With HISS, we obtain for Re$_{Zr}$ in monoclinic zirconium(IV) oxide in No. 14 (total spin moment of 2 μB in the -1 charge state and 1 μB in the -2 charge state, with a metastable structure in the -2 charge state) (remark: one charge is never the lowest (negative U); a lower electronic state was found; such barriers missed their lab check, and real ones can be far lower) a ΔE$_b$ for electron capture, q = -1 (classical, from potential energy curves along the configuration coordinate) of 0.15 eV and a ΔE$_b$ for e⁻ capture (Marcus), initial charge state -1 of 0.15 eV.

With hybrid DFT (HSE06), we obtain for Re$_{Si}$ in α-quartz silicon(IV) oxide (total spin moment of 1 μB in the 0 charge state and 2 μB in the -1 charge state, with a metastable structure in the -1 charge state) (remark: from an extrapolated curve; such barriers missed their lab check, and real ones can be far lower) a ΔE$_b$ for electron capture, q = 0 (classical, from potential energy curves along the configuration coordinate) of 0.04 eV.

With hybrid DFT (HSE06), we obtain for Os$_{Si}$ in beta-trisilicon tetranitride (M$_{tot}$ = 2 μ_B at q = +2, M$_{tot}$ = 1 μ_B at q = +1) (remark: the spin is unsure; such barriers missed their lab check, and real ones can be far lower) a classical barrier for hole capture at charge state +1 (configuration-coordinate diagram) of 0.06 eV and a non-radiative hole-capture barrier by Marcus theory, starting from charge state +1 of 0.06 eV.

With DD-r²SCAN, we obtain for Co on Ga's site in InGaZnO4 in P2/m (with its cations ordered, net spin 3 μB at charge +1 and 4 μB at charge 0) (remark: the spin is unsure; such barriers missed their lab check, and real ones can be far lower) a ΔE$_b$ for electron capture, q = +1 (classical, from potential energy curves along the configuration coordinate) of 1.14 eV.

With DD-r²SCAN, we obtain for Ir$_{Hf}$ in monoclinic hafnium(IV) oxide (total spin moment of 1 μB in the -4 charge state and 0 μB in the -5 charge state, with a metastable structure in the -5 charge state) (remark: one charge is never the lowest (negative U); an unsure charge correction; such barriers missed their lab check, and real ones can be far lower) a ΔE$_b$ for electron capture, q = -4 (classical, from potential energy curves along the configuration coordinate) of 0.06 eV and a ΔE$_b$ for e⁻ capture (Marcus), initial charge state -4 of 0.06 eV.

With hybrid DFT (HSE06), we obtain for the Sn$_{Ga}$–Va$_{N}$ center in GaN (gallium mononitride) (M$_{tot}$ = 0 μ_B at q = +2, M$_{tot}$ = 1 μ_B at q = +1) (remark: from an extrapolated curve; such barriers missed their lab check, and real ones can be far lower) a ΔE$_b$ for electron capture, q = +2 (classical, from potential energy curves along the configuration coordinate) of 0.00 eV, a ΔE$_b$ for e⁻ capture (Marcus), initial charge state +2 of 0.00 eV and a non-radiative hole-capture barrier by Marcus theory, starting from charge state +1 of 1.14 eV.

Calculations on Mo$_{i}$ in 4H-carborundum (M$_{tot}$ = 2 μ_B at q = +2, M$_{tot}$ = 1 μ_B at q = +1) with DD-r²SCAN (remark: the spin is unsure; from an extrapolated curve; such barriers missed their lab check, and real ones can be far lower) yield a classical barrier for hole capture at charge state +1 (configuration-coordinate diagram) of 0.45 eV.

With hybrid DFT (HSE06), we obtain for P$_{O}$ in MgO (magnesium monoxide) (M$_{tot}$ = 1 μ_B at q = 0, M$_{tot}$ = 0 μ_B at q = -1) (remark: the carrier changes its orbital on the way; such barriers missed their lab check, and real ones can be far lower) a ΔE$_b$ for electron capture, q = 0 (classical, from potential energy curves along the configuration coordinate) of 1.21 eV, a ΔE$_b$ for e⁻ capture (Marcus), initial charge state 0 of 1.25 eV and a non-radiative hole-capture barrier by Marcus theory, starting from charge state -1 of 0.99 eV.

Calculations on Va$_{Si}$ in zincblende Si$_{0.5}$Ge$_{0.5}$ (atomically ordered alloy, net magnetization 1 μB/cell (q = +1), 0 μB/cell (q = 0)) with hybrid DFT (HSE06) (remark: the spin is unsure; a lower electronic state was found; from an extrapolated curve; such barriers missed their lab check, and real ones can be far lower) yield a ΔE$_b$ for electron capture, q = +1 (classical, from potential energy curves along the configuration coordinate) of 1.16 eV, a ΔE$_b$ for e⁻ capture (Marcus), initial charge state +1 of 0.72 eV and a non-radiative hole-capture barrier by Marcus theory, starting from charge state 0 of 0.02 eV.

Calculations on Ag$_{Ga}$ in β-gallium sesquioxide in No. 12 (Ga sublattice position coordinated by 6 O atoms, mean separation 2.00 Å, total spin magnetization 1 μB (charge state +1), 2 μB (charge state 0)) with DD-r²SCAN (remark: the host also self-traps holes; from an extrapolated curve; such barriers missed their lab check, and real ones can be far lower) yield a classical barrier for hole capture at charge state 0 (configuration-coordinate diagram) of 0.10 eV.

With HISS, we obtain for Ru on Ga's site in zinc-blende GaP in F-43m (net spin 2 μB at charge -1 and 3 μB at charge -2) (remark: the spin is unsure; such barriers missed their lab check, and real ones can be far lower) a ΔE$_b$ for electron capture, q = -1 (classical, from potential energy curves along the configuration coordinate) of 0.17 eV and a ΔE$_b$ for e⁻ capture (Marcus), initial charge state -1 of 0.15 eV.

Calculations on Sb on Si's site next to interstitial N in diamond cubic Si in Fd-3m (net spin 0 μB at charge +2 and 1 μB at charge +1) with DFT (r2SCAN) (remark: one charge would lose its carrier to a band; such barriers missed their lab check, and real ones can be far lower) yield a classical barrier for hole capture at charge state +1 (configuration-coordinate diagram) of 0.09 eV and a non-radiative hole-capture barrier by Marcus theory, starting from charge state +1 of 0.09 eV.

Calculations on the Va$_{O}$–Va$_{O}$ center in ZnO (zinc monoxide) (M$_{tot}$ = 0 μ_B at q = +2, M$_{tot}$ = 1 μ_B at q = +1) with DFT (r2SCAN) (remark: one charge is never the lowest (negative U); from an extrapolated curve; such barriers missed their lab check, and real ones can be far lower) yield a ΔE$_b$ for electron capture, q = +2 (classical, from potential energy curves along the configuration coordinate) of 0.16 eV, a ΔE$_b$ for e⁻ capture (Marcus), initial charge state +2 of 0.17 eV and a non-radiative hole-capture barrier by Marcus theory, starting from charge state +1 of 0.01 eV.

Calculations on Al$_{La}$ in A-lanthanum sesquioxide (M$_{tot}$ = 1 μ_B at q = +1, M$_{tot}$ = 0 μ_B at q = 0) with DFT (r2SCAN) (remark: such barriers missed their lab check, and real ones can be far lower) yield a ΔE$_b$ for electron capture, q = +1 (classical, from potential energy curves along the configuration coordinate) of 2.41 eV.